First-principles data

- SnO2 (tin dioxide), two-dimensional (2D) nanosheet, 180°-twisted bilayer, O-on-O stacking: PBE+D3(BJ) ionisation energy 8.25 eV
- ordered In0.5Ga0.5Te, two-dimensional (2D) nanosheet, bilayer, parallel stacking, Te above a hollow site: PBEsol+D4 (remark: doubtful) ionisation energy 4.72 eV
- HfSTe, two-dimensional (2D) nanosheet, parallel-stacked bilayer, S on top of Te: r2SCAN ionisation energy 5.45 eV
- GeSe (germanium selenide), two-dimensional (2D) nanosheet, 180°-twisted bilayer, Ge-on-Ge stacking: LDA (remark: doubtful) ionisation energy 5.43 eV
- InSe, sheet, two layers, turned 180°, Se over Se: LDA ionisation energy 5.84 eV
- CdI2 (cadmium iodide), two-dimensional (2D) nanosheet, two monolayers stacked with a 180° twist, iodine above deeper-lying iodine: revPBE+D3(BJ)+SOC ionisation energy 5.79 eV
- ZrSSe, two-dimensional (2D) nanosheet, bilayer, 180° twist, S on top of Zr: PBE+D3(BJ) (remark: doubtful) ionisation energy 5.78 eV
- BP (boron phosphide), two-dimensional (2D) nanosheet: rev-vdW-DF2 ionisation energy 5.24 eV
- ordered In0.5Ga0.5Se, two-dimensional (2D) nanosheet: r2SCAN+rVV10 (remark: doubtful) ionisation energy 6.37 eV
- TiS2 (titanium disulfide), two-dimensional (2D) nanosheet, bilayer, 180° twist, S on top of Ti: SCAN (remark: doubtful) ionisation energy 5.96 eV
- GeBi2Te4, two-dimensional (2D) nanosheet, bilayer, parallel stacking, Te over Te: LDA ionisation energy 5.31 eV
- MoTe2 (molybdenum ditelluride), two-dimensional (2D) nanosheet: r2SCAN ionisation energy 5.01 eV
- SnS2 (tin disulfide), two-dimensional (2D) nanosheet, two monolayers stacked with a 180° twist, sulfur above deeper-lying sulfur: HSE06 ionisation energy 7.31 eV
- ordered GaSe0.5S0.5, two-dimensional (2D) nanosheet: optB88-vdW (remark: doubtful) ionisation energy 6.44 eV
- PbBr2 (lead bromide), two-dimensional (2D) nanosheet, bilayer, 180° twist, Br on top of Pb: HSE06@PBE ionisation energy 7.54 eV
- MgCl2 (magnesium chloride), two-dimensional (2D) nanosheet, two stacked monolayers, same orientation, chlorine above deeper-lying chlorine: PBE+D4 ionisation energy 8.20 eV